DFT results

Compound  Case  Method  Remark  ¹⁷O NMR quadrupolar coupling parameter C_Q [MHz]  Quadrupolar asymmetry parameter η<sub>Q</sub>
low-density a-InGaZnO<sub>4</sub> (ρ = 5.24 g/cm³)  O atom (neighbours Ga at 1.83 Å (which has 4 O), In at 1.99 Å (4 O), Zn at 2.04 Å (4 O); 2.85 Å from the defect) at an O vacancy (charge 0; the missing O was bonded to 2 In and 1 Zn; nearest metals In at 1.8 Å, Zn at 2.1 Å, In at 2.5 Å, Ga at 3.1 Å and Ga at 3.6 Å)  r2SCAN  such values missed their lab check; a learned potential made the glass  5.15  0.82
amorphous In-Ga-Zn oxide (In:Ga:Zn = 1:1:2)  O atom (bonded to 1 Ga and 2 Zn; 2.88 Å from the defect) at an O vacancy holding one H (charge +1; as H on metal; the missing O was bonded to 1 In, 1 Ga and 2 Zn; nearest metals Zn at 1.9 Å, Ga at 1.9 Å, In at 2.2 Å, Zn at 2.4 Å and In at 3.4 Å)  r2SCAN  such values missed their lab check; a learned potential made the glass  4.68  0.72